Simulation summary

tetragonal Rb$_2$SBr$_4$ (I4/mmm), [100], [001] shear strain component = +4.5% / PET-OMat-S (machine-learned potential) / energy difference ΔE with respect to the unstrained lattice 1.000 meV per atom / tangential stress 0.179 GPa
tetragonal CuAuInAlTe$_4$ (I$\bar{4}$), +1.6% (110) biaxial strain / DFT (PBEsol) / energy difference ΔE with respect to the unstrained lattice 4.193 meV per atom / direction-averaged in-plane stress σ$_{ip}$ (positive for tension) 1.423 GPa
tetragonal Mg$_3$NbAu$_4$ (P4/mmm), -1% (001) biaxial strain / DFT (PBEsol) / energy difference ΔE with respect to the unstrained lattice 1.153 meV per atom / direction-averaged in-plane stress σ$_{ip}$ (positive for tension) -1.006 GPa
Rb2PdH6 (Fm-3m), +1% biaxial strain in the (001) plane / DFT (PBEsol) / energy difference ΔE with respect to the unstrained lattice 0.268 meV per atom / direction-averaged in-plane stress σ$_{ip}$ (positive for tension) 0.260 GPa